Calculated properties

Crystal, Space group, System, Theory, Remark, Result
(0001)-oriented Zr3AlN2 surface, "P63/mmc, no. 194", slab: large, RPBE, -, energy of adsorption of CO (GGA-RPBE) -3.038 eV
(01-15)-oriented In3Te2 surface, "R-3m, no. 166", -, RPBE, relaxed again to a volume 13% larger than its try's, energy of adsorption of CO (GGA-RPBE) -0.02 eV; energy of adsorption of COOH (GGA-RPBE) 0.26 eV; DFT-RPBE adsorption energy of CO relative to that of COOH -0.28 eV
(110)-oriented Ga4Ni3Li surface, "Im-3m, no. 229", slab: large, RPBE, -, energy of adsorption of CO (GGA-RPBE) -0.83 eV
(10-10)-oriented InTlSe surface, "P31m, no. 157", -, RPBE, "relaxed again into space group P3m1, with a volume 26% larger than its try's", energy of adsorption of CO (GGA-RPBE) -0.03 eV